Computed values

In2RuI8 (space group C2/m) by r2SCAN+rVV10 => quadrupole coupling size (Ru) 29.2 MHz, highest NQR line (Ru) 8.29 MHz
C16H16S2 (space group P2_1/c) by DFT-HSE06 => calculated least direct gap 3.35 eV, calculated band gap with spin-orbit coupling 3.31 eV
Ba2Ir3Al9 (space group Cmcm), iridium-193 Mössbauer spectra by DFT-r2SCAN => mean isomer shift against Ir metal 0.31 mm/s
Mg2Pd (space group Fd-3m) by DFT-r2SCAN => shear modulus 31.7 GPa, Young's modulus 83.3 GPa, Poisson ratio 0.31, density 4.74 g/cm³, hydrostatic bulk modulus 74.6 GPa, universal anisotropy index 0.00
RbNaPoCl6 (space group P312) by r2SCAN+SOC => valence spin splitting 13 meV, conduction spin splitting 160 meV
Rb2PbCeO4 (space group P2/m) by r2SCAN shifted to the HSE06 gap => refractive index at 589 nm (nearly perpendicular to the ab plane) 2.01, refractive index at 589 nm (along b) 2.14, refractive index at 589 nm (at 10° from a) 2.25
Bi2O3 (space group P42/nmc) by DFT-r2SCAN => electron density of states mass 0.32 m_e, effective density of conduction states at 300 K 4.6e+18 per cm³, distance to the next conduction band 0.38 eV, hole mass 2.2 m_e, hole density of states mass 5.1 m_e, effective density of valence states at 300 K 2.9e+20 per cm³
Ca2Au7Ga (space group P-4m2) by DFT-r2SCAN => energy of formation -0.49 eV/atom
YNi2Cu3 (space group P6/mmm) by DFT-r2SCAN => energy of formation -0.24 eV/atom
CsIrF6 (space group R-3) by DFT-HSE06 => calculated band gap 2.02 eV
FeCr4F12 (space group Immm) by r2SCAN+U => states at the Fermi level 0.20 per eV per atom
LaYIrPd (space group F-43m) by DFT-r2SCAN => mean Bader charge (La) 1.40 e, mean Bader charge (Y) 1.68 e, mean Bader charge (Ir) -1.88 e, mean Bader charge (Pd) -1.19 e
Ag2Al3 (space group R-3m) by DFT-r2SCAN => electrons per atom (filled shells, Ag 4d) 9.8, band centre from the Fermi level (filled shells, Ag 4d) -5.85 eV, electrons per atom (filled shells, Al 3p) 2.3, band centre from the Fermi level (filled shells, Al 3p) -4.24 eV
Na2AuSn3 (space group P6_3/mmc) by DFT-r2SCAN => reflectance (450 nm) 60 %, reflectance (550 nm) 60 %, reflectance (633 nm) 55 %, reflectance (650 nm) 54 %
D03 LaMg3 by DFT-r2SCAN => mean Bader basin volume (La) 31.6 Å³, mean Bader basin volume (Mg) 24.6 Å³
Ti3Rh2IrGa3 (space group P-62m) by DFT-r2SCAN => field gradient Vzz (Ga) 8.06 ×10²¹ V/m², field gradient's asymmetry (Ga) 0.12, quadrupole coupling size (Ga) 33.3 MHz, highest NQR line (Ga) 16.7 MHz